Calculated properties

(110)-oriented cubic NiCoBeGe surface [#216], 3.9 Å thick film / PBEsol / specific surface energy: 1.77 J/m^2
(100)-oriented costibite cobalt antimony sulfide surface, 8.9 Å thick film / r2SCAN (remark: doubtful: it includes the strain energy of another functional's geometry) / specific surface energy: 1.26 J/m^2
MgZrN2 [R-3m], (10-10) surface, 4.7 Å film / PET-OMAD-S (machine-learned potential) / specific surface energy: 2.63 J/m^2
CuBi2 [I4/mcm], (101) surface, 6.6 Å film / LDA (remark: doubtful: it includes the strain energy of another functional's geometry) / specific surface energy: 0.43 J/m^2
(11-20)-oriented rhombohedral Al<sub>4</sub>RhCo surface [#166], 8.1 Å thick film / PBE / specific surface energy: 1.40 J/m^2
(11-20)-oriented rhombohedral ordered AlAs<sub>0.5</sub>Sb<sub>0.5</sub> surface [#160], 10.5 Å thick film / r2SCAN / specific surface energy: 0.67 J/m^2
(100)-oriented orthorhombic ordered In<sub>0.2</sub>Ga<sub>0.8</sub>As surface [#44], 6.2 Å thick film / WC (remark: doubtful: it includes the strain energy of another functional's geometry) / specific surface energy: 0.70 J/m^2
(11-20)-oriented rhombohedral ordered Ga<sub>0.75</sub>Al<sub>0.25</sub>As surface [#160], 6.0 Å thick film / PET-OMAD-S (machine-learned potential) / specific surface energy: 0.70 J/m^2
(100)-oriented tetragonal Pb<sub>4</sub>AuRh surface [#97], 10.4 Å thick film / PET-OMAD-S (machine-learned potential) / specific surface energy: 0.45 J/m^2
(100)-oriented monoclinic Zr<sub>6</sub>CN<sub>5</sub> surface [#12], 14.5 Å thick film / MACE-MPA-0 (machine-learned potential) / specific surface energy: 2.35 J/m^2
(110)-oriented tetragonal NiLaSi surface [#109], 7.4 Å thick film / PW91 (remark: doubtful: it includes the strain energy of another functional's geometry) / specific surface energy: 1.29 J/m^2
(001)-oriented beta-gallium(III) oxide surface, 22.9 Å thick film / SevenNet-l3i5 (machine-learned potential) / specific surface energy: 0.98 J/m^2
PtNi2 [Immm], (001) surface, 11.6 Å film / MEAM (force field) / specific surface energy: 1.71 J/m^2
(11-20)-oriented rhombohedral BiAgAsI surface [#160], 6.2 Å thick film / PBE / specific surface energy: 0.25 J/m^2
(100)-oriented orthorhombic PtZrSi<sub>2</sub> surface [#31], 4.1 Å thick film / r2SCAN (remark: doubtful: it includes the strain energy of another functional's geometry) / specific surface energy: 1.29 J/m^2
zinc-blende HgSe [F-43m], (110) surface, 13.1 Å film / optB88-vdW (remark: doubtful: it includes the strain energy of another functional's geometry) / specific surface energy: 0.29 J/m^2